Calculated properties

Crystal & Theory & Equilibrium interface separation d_eq [Å] \\
\hline
Cr(110)–LaScO3(001) (orthorhombic perovskite structure) interface & r2SCAN+rVV10 & 1.47 \\
Ni(111)–Zr-terminated SrZrO3(101) (orthorhombic perovskite structure) interface & r2SCAN+rVV10 & 2.09 \\